Crystal	System	Method	Remark	log10 of the forward rate constant in s⁻¹ at 200 °C	log10 of the forward rate constant in s⁻¹ at 300 °C	log10 of the forward rate constant in s⁻¹ at 400 °C
reaction MoO2(CH3C(O)CC(CH3)O)(acac)* → MoO2(acac)* + CH3C(O)CC(CH3)O* on Mo(110)	acac: acetylacetonate	harmonic transition-state theory on rev-vdW-DF2	this method missed its lab check on barriers; close to its periodic image, so may depend on the cell's size; the barrier may be too low, as DFT didn't follow the whole path; the barrier may be far too high, as the path may not begin at the reactant's lowest pose	6.0	7.3	8.2